{"formula": "Li4TeSeO8", "sg": "Amm2", "xc": "PBEsol", "unit cell dimension a [Å]": 6.274, "lattice parameter b [Å]": 5.839, "unit-cell edge length c [Å]": 8.741, "volumetric mass density [g/cc]": 3.758, "average nearest-neighbor distance [Å]": 1.813, "d_min(Se–first shell) [Å]": 1.664}
{"formula": "HfPt2Se6", "sg": "P-3m1", "xc": "PBE+D3(BJ)", "unit cell dimension a [Å]": 3.736, "unit-cell edge length c [Å]": 16.03, "volumetric mass density [g/cc]": 8.936, "average nearest-neighbor distance [Å]": 2.568, "d_min(Hf–first shell) [Å]": 2.675, "maximum first-shell Hf–neighbour separation r_max [Å]": 2.675}
{"formula": "PtNiSi2", "sg": "Pmn21", "xc": "PBE", "unit cell dimension a [Å]": 3.505, "lattice parameter b [Å]": 5.410, "unit-cell edge length c [Å]": 5.857, "volumetric mass density [g/cc]": 9.268, "average nearest-neighbor distance [Å]": 2.367, "d_min(Ni–first shell) [Å]": 2.371}
{"formula": "Ru6Rh7Co", "sg": "P3m1", "case": "-2% equibiaxial strain in (0001)", "xc": "PBE", "unit cell dimension a [Å]": 2.660, "unit-cell edge length c [Å]": 30.50, "volumetric mass density [g/cc]": 12.31, "average nearest-neighbor distance [Å]": 2.637, "d_min(Ru–first shell) [Å]": 2.559, "maximum first-shell Ru–neighbour separation r_max [Å]": 2.700}
{"formula": "ZrTaNb2N4", "sg": "Pmm2", "case": "-1.2% equibiaxial strain in (001)", "xc": "PBEsol", "unit cell dimension a [Å]": 2.965, "lattice parameter b [Å]": 5.438, "unit-cell edge length c [Å]": 5.241, "volumetric mass density [g/cc]": 10.10, "average nearest-neighbor distance [Å]": 2.183, "d_min(Ta–first shell) [Å]": 2.184}
{"formula": "WMoS4", "sg": "P-6m2", "case": "+1% equibiaxial strain in (0001)", "xc": "PBE+D3(BJ)", "unit cell dimension a [Å]": 3.183, "unit-cell edge length c [Å]": 12.05, "volumetric mass density [g/cc]": 6.407, "average nearest-neighbor distance [Å]": 2.410, "d_min(Mo–first shell) [Å]": 2.407, "maximum first-shell Mo–neighbour separation r_max [Å]": 2.407}
{"formula": "ZrTiGe2Si2", "sg": "C2", "xc": "PBEsol", "unit cell dimension a [Å]": 5.011, "lattice parameter b [Å]": 8.574, "unit-cell edge length c [Å]": 5.082, "volumetric mass density [g/cc]": 5.950, "average nearest-neighbor distance [Å]": 2.628, "β angle of the conventional unit cell [°]": 119.5}
{"formula": "Cu2InAlS4", "sg": "I-4", "case": "-1% biaxial strain in the (001) plane", "xc": "PBE", "unit cell dimension a [Å]": 5.399, "unit-cell edge length c [Å]": 11.03, "volumetric mass density [g/cc]": 4.101, "average nearest-neighbor distance [Å]": 2.322, "d_min(Cu–first shell) [Å]": 2.318, "maximum first-shell Cu–neighbour separation r_max [Å]": 2.331}